Computed values

amorphous gallium zinc oxide with an atomic Ga:Zn ratio of 1:1, O atom (bonded to 2 Ga and 1 Zn; 3.38 Å from the defect) at interstitial H (charge -1; as H on metal; nearest metals Zn at 1.6 Å, Zn at 1.8 Å, Ga at 3.1 Å, Ga at 3.1 Å and Zn at 3.3 Å) / r2SCAN (remark: not checked against measurements; a learned potential made the glass; usually not the lowest form at this charge; without the cell's charged background, about 0.2 eV higher per unit of positive charge; with the core hole its sign may differ) / ΔE_B(O 1s, initial state) with respect to the pristine-film O average: 0.12 eV / initial-state ΔBE(O 1s) vs. the same atom without the defect: -0.08 eV
amorphous gallium zinc oxide with an atomic Ga:Zn ratio of 5:1, O atom (bonded to 3 Ga and 1 Zn; 2.95 Å from the defect) at an O vacancy holding one H (charge -1; as H on metal; the missing O was bonded to 3 Ga; nearest metals Ga at 1.9 Å, Ga at 2.0 Å, Ga at 2.5 Å, Ga at 2.9 Å and Zn at 3.0 Å) / r2SCAN (remark: not checked against measurements; a learned potential made the glass; metals trap two of the electrons; includes a lasting rearrangement of the glass; without the cell's charged background, about 0.2 eV higher per unit of positive charge; with the core hole its sign may differ) / ΔE_B(O 1s, initial state) with respect to the pristine-film O average: 0.93 eV / initial-state ΔBE(O 1s) vs. the same atom without the defect: 0.19 eV